DFT (r2SCAN) gives Ta–Ni–W–B glass (38 at.% Ta, 26 at.% Ni, 14 at.% W and 22 at.% B) (remark: a learned potential made the glass) a phonon heat capacity C<sub>v</sub>(100 K) in the harmonic approximation of 0.119 J/g·K, a phonon heat capacity C<sub>v</sub>(150 K) in the harmonic approximation of 0.152 J/g·K, a phonon heat capacity C<sub>v</sub>(200 K) in the harmonic approximation of 0.172 J/g·K, a phonon heat capacity C<sub>v</sub>(250 K) in the harmonic approximation of 0.184 J/g·K, a phonon heat capacity C<sub>v</sub>(300 K) in the harmonic approximation of 0.193 J/g·K and a phonon heat capacity C<sub>v</sub>(400 K) in the harmonic approximation of 0.204 J/g·K.
DFT (r2SCAN) predicts that Fe–Nb–B glass (70 at.% Fe, 8 at.% Nb and 22 at.% B) (remark: a learned potential made the glass) has a phonon heat capacity C<sub>v</sub>(100 K) in the harmonic approximation of 0.221 J/g·K, a phonon heat capacity C<sub>v</sub>(150 K) in the harmonic approximation of 0.317 J/g·K, a phonon heat capacity C<sub>v</sub>(200 K) in the harmonic approximation of 0.375 J/g·K, a phonon heat capacity C<sub>v</sub>(250 K) in the harmonic approximation of 0.412 J/g·K, a phonon heat capacity C<sub>v</sub>(300 K) in the harmonic approximation of 0.436 J/g·K and a phonon heat capacity C<sub>v</sub>(400 K) in the harmonic approximation of 0.465 J/g·K.
r²SCAN+rVV10 gives amorphous silicon-boron-carbon (21 at.% Si, 35 at.% B and 44 at.% C, density 2.629 g/cm³) (remark: a learned potential made the glass) a phonon heat capacity C<sub>v</sub>(100 K) in the harmonic approximation of 0.147 J/g·K, a phonon heat capacity C<sub>v</sub>(150 K) in the harmonic approximation of 0.325 J/g·K, a phonon heat capacity C<sub>v</sub>(200 K) in the harmonic approximation of 0.513 J/g·K, a phonon heat capacity C<sub>v</sub>(250 K) in the harmonic approximation of 0.689 J/g·K, a phonon heat capacity C<sub>v</sub>(300 K) in the harmonic approximation of 0.843 J/g·K and a phonon heat capacity C<sub>v</sub>(400 K) in the harmonic approximation of 1.08 J/g·K.
r²SCAN+rVV10 predicts that amorphous hafnium silicon titanium oxide (Si/(Hf+Si+Ti) = 0.29, Ti/(Hf+Si+Ti) = 0.13) (remark: a learned potential made the glass) has a phonon heat capacity C<sub>v</sub>(100 K) in the harmonic approximation of 0.141 J/g·K, a phonon heat capacity C<sub>v</sub>(150 K) in the harmonic approximation of 0.213 J/g·K, a phonon heat capacity C<sub>v</sub>(200 K) in the harmonic approximation of 0.271 J/g·K, a phonon heat capacity C<sub>v</sub>(250 K) in the harmonic approximation of 0.316 J/g·K, a phonon heat capacity C<sub>v</sub>(300 K) in the harmonic approximation of 0.351 J/g·K and a phonon heat capacity C<sub>v</sub>(400 K) in the harmonic approximation of 0.399 J/g·K.
r²SCAN+rVV10 predicts that amorphous Hf<sub>0.73</sub>Y<sub>0.27</sub>O<sub>x</sub> (remark: a learned potential made the glass) has a phonon heat capacity C<sub>v</sub>(100 K) in the harmonic approximation of 0.128 J/g·K, a phonon heat capacity C<sub>v</sub>(150 K) in the harmonic approximation of 0.190 J/g·K, a phonon heat capacity C<sub>v</sub>(200 K) in the harmonic approximation of 0.238 J/g·K, a phonon heat capacity C<sub>v</sub>(250 K) in the harmonic approximation of 0.274 J/g·K, a phonon heat capacity C<sub>v</sub>(300 K) in the harmonic approximation of 0.299 J/g·K and a phonon heat capacity C<sub>v</sub>(400 K) in the harmonic approximation of 0.331 J/g·K.
r²SCAN+rVV10 gives amorphous Hf81Ba19 oxide (remark: a learned potential made the glass) a phonon heat capacity C<sub>v</sub>(500 K) in the harmonic approximation of 0.317 J/g·K and a phonon heat capacity C<sub>v</sub>(600 K) in the harmonic approximation of 0.327 J/g·K.
r²SCAN+rVV10 predicts that amorphous Sn<sub>0.75</sub>W<sub>0.15</sub>In<sub>0.1</sub>O<sub>x</sub> (remark: a learned potential made the glass) has a phonon heat capacity C<sub>v</sub>(100 K) in the harmonic approximation of 0.151 J/g·K, a phonon heat capacity C<sub>v</sub>(150 K) in the harmonic approximation of 0.224 J/g·K, a phonon heat capacity C<sub>v</sub>(200 K) in the harmonic approximation of 0.281 J/g·K, a phonon heat capacity C<sub>v</sub>(250 K) in the harmonic approximation of 0.325 J/g·K, a phonon heat capacity C<sub>v</sub>(300 K) in the harmonic approximation of 0.357 J/g·K and a phonon heat capacity C<sub>v</sub>(400 K) in the harmonic approximation of 0.399 J/g·K.
r²SCAN+rVV10 predicts that amorphous gallium indium tin oxide (Ga<sub>0.47</sub>In<sub>0.29</sub>Sn<sub>0.24</sub>O<sub>1.62</sub>) (remark: a learned potential made the glass) has a phonon heat capacity C<sub>v</sub>(100 K) in the harmonic approximation of 0.174 J/g·K, a phonon heat capacity C<sub>v</sub>(150 K) in the harmonic approximation of 0.258 J/g·K, a phonon heat capacity C<sub>v</sub>(200 K) in the harmonic approximation of 0.325 J/g·K, a phonon heat capacity C<sub>v</sub>(250 K) in the harmonic approximation of 0.375 J/g·K, a phonon heat capacity C<sub>v</sub>(300 K) in the harmonic approximation of 0.411 J/g·K and a phonon heat capacity C<sub>v</sub>(400 K) in the harmonic approximation of 0.458 J/g·K.
DFT (r2SCAN) predicts that Ni–P glass (88 at.% Ni and 12 at.% P) (remark: a learned potential made the glass; some cells are partly ordered) has a phonon heat capacity C<sub>v</sub>(100 K) in the harmonic approximation of 0.241 J/g·K, a phonon heat capacity C<sub>v</sub>(150 K) in the harmonic approximation of 0.326 J/g·K, a phonon heat capacity C<sub>v</sub>(200 K) in the harmonic approximation of 0.371 J/g·K, a phonon heat capacity C<sub>v</sub>(250 K) in the harmonic approximation of 0.396 J/g·K, a phonon heat capacity C<sub>v</sub>(300 K) in the harmonic approximation of 0.411 J/g·K and a phonon heat capacity C<sub>v</sub>(400 K) in the harmonic approximation of 0.427 J/g·K.
r²SCAN+rVV10 predicts that amorphous Zr53Sr47 oxynitride with 17% N (remark: a learned potential made the glass) has a phonon heat capacity C<sub>v</sub>(500 K) in the harmonic approximation of 0.493 J/g·K and a phonon heat capacity C<sub>v</sub>(600 K) in the harmonic approximation of 0.506 J/g·K.
r²SCAN+rVV10 gives amorphous AlTiHfO<sub>x</sub> (Al:Ti:Hf = 77:14:9) (remark: a learned potential made the glass) a phonon heat capacity C<sub>v</sub>(100 K) in the harmonic approximation of 0.188 J/g·K, a phonon heat capacity C<sub>v</sub>(150 K) in the harmonic approximation of 0.327 J/g·K, a phonon heat capacity C<sub>v</sub>(200 K) in the harmonic approximation of 0.449 J/g·K, a phonon heat capacity C<sub>v</sub>(250 K) in the harmonic approximation of 0.549 J/g·K, a phonon heat capacity C<sub>v</sub>(300 K) in the harmonic approximation of 0.626 J/g·K and a phonon heat capacity C<sub>v</sub>(400 K) in the harmonic approximation of 0.731 J/g·K.
r²SCAN+rVV10 predicts that amorphous In53Ge22Zn13Al12 oxide (remark: a learned potential made the glass) has a phonon heat capacity C<sub>v</sub>(500 K) in the harmonic approximation of 0.499 J/g·K and a phonon heat capacity C<sub>v</sub>(600 K) in the harmonic approximation of 0.516 J/g·K.